Simulation summary

amorphous indium zinc oxide with an atomic In:Zn ratio of 1:2, Zn atom (bonded to 4 O; 2.38 Å from the defect) at interstitial H (charge -1; as a hydroxyl; nearest metals Zn at 2.4 Å, Zn at 2.4 Å, In at 2.6 Å, In at 2.7 Å and Zn at 2.7 Å) by DFT-r2SCAN (remark: not checked against measurements; a learned potential made the glass; it may ionize in a larger cell; metals trap two of the electrons, and in HSE06 such forms are almost never as stable as charge +1; includes a lasting rearrangement of the glass; without the cell's charged background, about 0.2 eV higher per unit of positive charge; with the core hole its sign may differ) → initial-state contribution to the Zn 1s binding energy shift from the average over Zn atoms in the defect-free film 0.47 eV, initial-state Zn 1s core-level binding energy shift relative to the same atom in the defect-free structure 0.45 eV
AlGaSb2 (P-4m2), Cl_Sb, chemically ordered alloy by DD-RSH-CAM → highest stable charge state 2 e
niobium metal (Im-3m), substitutional Ga on the Nb site at the 1/2⟨111⟩ edge dislocation, Burgers vector b = 1/2⟨111⟩, ξ = ⟨112⟩, glide on (110), linear defect density of 1 per 8.0 Å by RPBE on PBEsol geometries (remark: the same calculation in r2SCAN missed its lab check in other metals) → defect–dislocation interaction energy, with attraction counted as positive 0.40 eV
bare Al(111), reacted H2O2 (split into H2O (on Al) and O (on Al)), coverage 0.91 per nm² by r²SCAN on r²SCAN+rVV10 geometries (remark: other products may be lower) → work function (WF) of the surface with the adsorbed species 3.38 eV